clean (0001) surface of cobalt, surface Co atom (bonded to 9 Co, and to Cl and W of the adsorbate; level with the adsorbate-free surface's top heavy atom; one of 3 alike) beside the adsorbed product of the step WCl5 → WCl4* + Cl*, areal coverage of 1.19 per square nanometer by RPBE ΔSCF on r2SCAN+rVV10 geometries (remark: its lab check passed, but had no case like this; the program warned about the relaxation's electronic state; its calibration, in a metal, may not carry over; the product may have lower forms; about the mean of a spin-split line) -> Co 2p3/2 core-level binding energy relative to E_F (calibrated against one experimental peak) 778.18 eV